Computed values

In₄NP₃ (Cm), in the In₄NAs₃ lattice
functional: DFT-r2SCAN
mean distance to the nearest neighbour: 2.418 Å
mean distance from the P site to its 4 nearest neighbours: 2.603 Å

C₃W₂ (P6₃/mmc), in the W₂N₃ lattice
functional: rVV10
mean distance to the nearest neighbour: 2.069 Å
mean distance from the C site to its first shell of neighbours: 2.138 Å

Ru7Pd (Im-3m), on the lattice of Fe7Pd
functional: DFT-r2SCAN
mean distance to the nearest neighbour: 2.518 Å
mean distance from the Ru site to its 8 nearest neighbours: 2.518 Å

AlAs₂Ga₅P₄ (P3m1), uniaxial ε_[112̄0] = +2%, ε⊥ = 0
functional: DFT-HSE06
mean distance to the nearest neighbour: 2.357 Å
shortest distance from Al to its first shell of neighbours: 2.412 Å
longest distance from Al to its first shell of neighbours: 2.534 Å

AlAsGa₃N₃ (P3m1), under +1.2% shear between [11̄00] and [112̄0]
functional: DFT-r2SCAN
mean distance to the nearest neighbour: 2.009 Å
shortest distance from N to its first shell of neighbours: 1.947 Å
longest distance from N to its first shell of neighbours: 2.015 Å

Au₃Ru (Pm3̄m), in the RuPt₃ lattice
functional: DFT-r2SCAN
mean distance to the nearest neighbour: 2.758 Å
mean distance from the Au site to its 12 nearest neighbours: 2.758 Å

C₃GeSi₄ (P4̄3m), +3% biaxial (001) strain at constant perpendicular cell length
functional: DFT-r2SCAN
mean distance to the nearest neighbour: 2.033 Å
shortest distance from Ge to its first shell of neighbours: 2.230 Å
longest distance from Ge to its first shell of neighbours: 2.230 Å

GaAl3N4 (P-43m), +1.5% biaxial strain in the (111) plane, other dimensions held
functional: DFT-r2SCAN
mean distance to the nearest neighbour: 1.910 Å
shortest distance from N to its first shell of neighbours: 1.901 Å
longest distance from N to its first shell of neighbours: 1.973 Å

Sn₄SrY (I4̄m2)
functional: DFT-r2SCAN
mean distance to the nearest neighbour: 3.030 Å
lattice constant a: 4.352 Å
lattice constant c: 19.40 Å
mean distance from the Sn site to its 3 nearest neighbours: 2.900 Å

AuRh (I4₁/amd), in the RhPt lattice
functional: DFT-r2SCAN
mean distance to the nearest neighbour: 2.734 Å
mean distance from the Au site to its 12 nearest neighbours: 2.737 Å

Nb2Se3 (P21/m), on the lattice of Sb2Se3
functional: DFT-PBEsol
mean distance to the nearest neighbour: 2.573 Å
mean distance from the Nb site to its 6 nearest neighbours: 2.743 Å

MgNi₂Ta (Fm3̄m), in the MgTaRu₂ lattice
functional: DFT-r2SCAN
mean distance to the nearest neighbour: 2.695 Å
mean distance from the Ni site to its 8 nearest neighbours: 2.695 Å

InS₃Sc (P2₁/m), in the ScInSe₃ lattice
functional: DFT-r2SCAN
mean distance to the nearest neighbour: 2.487 Å
mean distance from the S site to its first shell of neighbours: 2.612 Å

Cu2Co2PtNi (P4/mmm), +1% biaxial strain in the (001) plane, other dimensions held
functional: DFT-r2SCAN
mean distance to the nearest neighbour: 2.526 Å
shortest distance from Co to its first shell of neighbours: 2.548 Å
longest distance from Co to its first shell of neighbours: 2.659 Å

MgSc₂Se₂Te₂ (P1), in the MgGa₂Se₂Te₂ lattice
functional: DFT-r2SCAN
mean distance to the nearest neighbour: 2.583 Å
mean distance from the Sc site to its 4 nearest neighbours: 2.637 Å

ordered Hg₀.₂₅Zn₀.₇₅Se₀.₅Te₀.₅ (P3m1), uniaxial ε_[112̄0] = +3%, ε⊥ = 0
functional: DFT-r2SCAN
mean distance to the nearest neighbour: 2.579 Å
shortest distance from Te to its first shell of neighbours: 2.634 Å
longest distance from Te to its first shell of neighbours: 2.785 Å

Ag₂PbS₄Sr (I4̄2m), uniaxial ε_[100] = +1.5%, ε⊥ = 0
functional: DFT-r2SCAN
mean distance to the nearest neighbour: 2.621 Å
shortest distance from S to its first shell of neighbours: 2.505 Å
longest distance from S to its first shell of neighbours: 2.510 Å

AlN₃P₃Sb₅ (P3m1), in the In₅AlN₃P₃ lattice
functional: DFT-r2SCAN
mean distance to the nearest neighbour: 2.257 Å
mean distance from the Sb site to its first shell of neighbours: 2.346 Å

AuClO₂Sr₂ (R3̄m), in the Sr₂AuO₂Br lattice
functional: DFT-r2SCAN
mean distance to the nearest neighbour: 2.358 Å
mean distance from the Cl site to its 18 nearest neighbours: 3.660 Å

InO (I4/mmm), +2% biaxial strain in the (001) plane, other dimensions held
functional: DFT-r2SCAN
mean distance to the nearest neighbour: 2.224 Å
shortest distance from O to its first shell of neighbours: 2.224 Å
longest distance from O to its first shell of neighbours: 2.224 Å

CdO (Fm-3m), -2.4% uniaxial strain along [001], other dimensions held
functional: DFT-r2SCAN
mean distance to the nearest neighbour: 2.296 Å
shortest distance from Cd to its first shell of neighbours: 2.296 Å
longest distance from Cd to its first shell of neighbours: 2.353 Å

GaSb, +2.4% biaxial (111) strain at constant perpendicular cell length
functional: DFT-r2SCAN
mean distance to the nearest neighbour: 2.677 Å
shortest distance from Sb to its first shell of neighbours: 2.677 Å
longest distance from Sb to its first shell of neighbours: 2.705 Å

ordered In₀.₈Ga₀.₂N (R3̄m), in the Sc₄GaN₅ lattice
functional: DFT-r2SCAN
mean distance to the nearest neighbour: 2.209 Å
mean distance from the In site to its 6 nearest neighbours: 2.246 Å

F₂SeTeY₂ (C2/m), +1% biaxial (010) strain at constant perpendicular cell length
functional: DFT-r2SCAN
mean distance to the nearest neighbour: 2.647 Å
shortest distance from Y to its first shell of neighbours: 2.368 Å
longest distance from Y to its first shell of neighbours: 3.025 Å